1. MoCr4 (I4/m, tetragonal), neutral Mo monovacancy, 25-atom cell: DFT-LDA (remark: doubtful: the average over energy may be far from the value at the Fermi level itself, and can even change the other way) density of states within about 0.4 eV of the Fermi level 0.844 states/eV per atom
2. Ba2Au (I4/mcm), (100) surface, 15.7 Å film: PET-MAD-S 1.6 (machine-learned potential) surface energy 0.4 J/m2
3. (001)-oriented ZrIr2Si surface (Cmcm, orthorhombic), 6.9 Å film: DFT (PBEsol) surface energy 3.1 J/m2
4. Cd2Hg2Se3Te (P1, triclinic), neutral Se monovacancy (site 3 of 3), 32-atom cell: r2SCAN meta-GGA mean outward shift of the defect site's first shell of neighbours -0.096 Å, largest shift of a host atom 0.897 Å
5. (11-20)-oriented K6AsBi surface (P-6m2, hexagonal), 8.9 Å film: HISS theoretical smallest direct gap 0.183 eV
6. Rb4RhO4 (C2/m, monoclinic): r2SCAN meta-GGA energy of formation -1.3 eV/atom
7. Sr3CoPtO6 (R-3c), Al substituting for Pt, 1 in 4: DFT (PBEsol) net spin moment of the cell 13 μB, largest spin moment on one atom 2.585 μB
8. Zr3GaO (Cmcm, orthorhombic): DFT (PBEsol) density of states within about 0.2 eV of the Fermi level 0.507 states/eV per atom, shear modulus (Hill average) 77.24 GPa, Young's modulus (Hill average) 198.8 GPa, Poisson's ratio (Hill average) 0.287, longitudinal speed of sound in a polycrystal 5.983 km/s, transverse speed of sound in a polycrystal 3.269 km/s